Crystal  System  Theory  Remark  IP [eV]
GeSb2S4  2D form  LDA  doubtful  5.06
HfSeTe  2D form  r2SCAN+D3(BJ)-ATM  -  4.97
In6TeS5  2D form  PBE  doubtful  6.30
CrFeBr6  2D form, biaxial strain ε∥ = +0.8%  PBEsol  not the ground state  6.34